Simulation summary

Compound; Space group; experimental value; Theory; Result
magnesium metasilicate; C2/m, No. 12; MgSiO3 (enstatite, Pbca): formation enthalpy = -1546.8 kJ/mol (298 K); SevenNet-l3i5 (machine-learned potential); E_f -2.57 eV/atom
In5GaSbAs5; Cm, No. 8; -; SevenNet-l3i5+D3(BJ) (machine-learned potential); bulk modulus B_0 52 GPa